Computed values

SiCl$_{4}$ on amorphous SiO$_{2}$ bearing 2.1 nm⁻² –OSi(CH3)3 and 2.1 nm⁻² OH, intact molecule, surface coverage 0.69 nm^-2; CCSD(T)-corrected RPA+rSE//r²SCAN+rVV10 (remark: not checked against measurements; one small patch, and a learned potential made the glass); adsorption energy, negative when adsorption is favourable -0.44 eV